First-principles data

## ordered FeAl1.5Ga0.5 (C2)
MN15 results
calculated E_gap: 2.02 eV

## CaIn4Bi2 (C2/m)
DFT (LDA) results
calculated E_gap: 0.00 eV

## InAlPSb (Pmm2), at 0.5 GPa
DFT-PBEsol results
calculated E_gap: 0.29 eV

## PbSnS2 (lead tin sulfide) (R-3m), +1% equibiaxial strain in (0001)
MS1 results
calculated E_gap: 0.00 eV
measured: unstrained PbSnS2 (Pnma): optical gap = 1.05 eV